Simulation summary

L12 TmIn3 by r2SCAN -> theoretical density 8.90 g/cm³, energy above the convex hull of competing phases -79 meV per atom, N(E_F) 0.46 per eV per atom
Ba3IrC (space group No. 47) by r2SCAN+rVV10 -> theoretical density 5.34 g/cm³, cohesive energy E_c 4.54 eV/atom, N(E_F) 0.60 per eV per atom
baddeleyite-type NbON (space group No. 14) by r2SCAN+rVV10 -> theoretical density 6.39 g/cm³, energy above the convex hull of competing phases -77 meV per atom, cohesive energy E_c 6.86 eV/atom
Zr3Mo2Al3B (space group No. 193) by r2SCAN -> theoretical density 6.16 g/cm³, cohesive energy E_c 5.53 eV/atom, N(E_F) 0.553 per eV per atom
Sc2NBr2 (space group No. 166) by rev-vdW-DF2 -> theoretical density 4.65 g/cm³, energy above the convex hull of competing phases -3 meV per atom, N(E_F) 0.34 per eV per atom
Tl5P3O10 (space group No. 5) by r2SCAN+rVV10 -> theoretical density 6.56 g/cm³, energy above the convex hull of competing phases 26 meV per atom, cohesive energy E_c 4.67 eV/atom
HfGeO4 (space group I41/amd) by r2SCAN -> theoretical density 7.52 g/cm³, energy above the convex hull of competing phases 23 meV per atom, cohesive energy E_c 6.40 eV/atom
K2ZrF6 (space group No. 15) by r2SCAN -> theoretical density 3.64 g/cm³, energy above the convex hull of competing phases -12 meV per atom, cohesive energy E_c 5.10 eV/atom [experimental value: density = 3.58 g/cm³ (monoclinic)]
RbScO2 (space group No. 166) by r2SCAN -> theoretical density 4.60 g/cm³, energy above the convex hull of competing phases -24 meV per atom, cohesive energy E_c 5.55 eV/atom
ThTl3 (space group No. 221) by r2SCAN -> theoretical density 12.65 g/cm³, energy above the convex hull of competing phases -65 meV per atom, cohesive energy E_c 3.28 eV/atom, N(E_F) 0.65 per eV per atom [experimental value: density = 13.11 g/cm³ (L12, 298 K, X-ray powder diffraction)]
Ca3Pd4Si4 (space group I4/mmm) by r2SCAN -> theoretical density 5.23 g/cm³, energy above the convex hull of competing phases 71 meV per atom, cohesive energy E_c 4.52 eV/atom, N(E_F) 0.45 per eV per atom
orthorhombic NaTaO3 (space group No. 62) by r2SCAN -> theoretical density 7.15 g/cm³, energy above the convex hull of competing phases -56 meV per atom, cohesive energy E_c 6.41 eV/atom [experimental value: density = 7.119 g/cm³ (perovskite type, X-ray cell volume)]
RbCdCl3 (space group No. 62) by r2SCAN -> theoretical density 3.67 g/cm³, energy above the convex hull of competing phases -19 meV per atom, cohesive energy E_c 2.91 eV/atom
Ce2NiCu (space group No. 225) by r2SCAN -> theoretical density 7.81 g/cm³, energy above the convex hull of competing phases 165 meV per atom, cohesive energy E_c 4.20 eV/atom, N(E_F) 1.54 per eV per atom
RbLaMo2O8 (space group No. 82) by r2SCAN -> theoretical density 4.88 g/cm³, energy above the convex hull of competing phases 27 meV per atom, cohesive energy E_c 5.81 eV/atom
MgGaIO6 (space group P312) by r2SCAN+rVV10 -> theoretical density 5.40 g/cm³, cohesive energy E_c 4.09 eV/atom